First-principles data

With DFT (LDA), we obtain for MoSeTe in #187 (-2.4% biaxial strain in the (0001) plane) a computed electronic band gap of 0.37 eV. Calculations on titanium dioxide in #205 (on the lattice of SnO2) with hybrid DFT (HSE06) yield a computed electronic band gap of 2.53 eV. As measured, unstrained TiO2 (anatase, I41/amd) has a band gap of 3.21 eV (indirect). With revPBE, we obtain for FePI in #31 (+2% uniaxial strain along [010], other dimensions held) (remark: doubtful: the gap is so narrow that the bands may be crossed or inverted) a computed electronic band gap of 0.14 eV. With DFT (PBEsol), we obtain for ordered Ta0.5Nb0.5P in #7 (-2% biaxial strain in the (001) plane) a computed electronic band gap of 0.00 eV. Calculations on Y2OTe2 in #187 (+2% uniaxial strain along [0001], other dimensions held) with AM05 yield a computed electronic band gap of 0.34 eV. Calculations on YScAlN3 in #44 with DFT (LDA) yield a computed electronic band gap of 0.46 eV. Calculations on rocksalt yttrium nitride in #225 (-4.5% uniaxial strain along [110]) with DFT (PBE) yield a computed electronic band gap of 0.00 eV. Measurements on unstrained YN (Fm-3m) find a band gap of 1.5 eV. With optB88-vdW, we obtain for an atomically thin sheet of SnZrS4 a computed electronic band gap of 0.19 eV.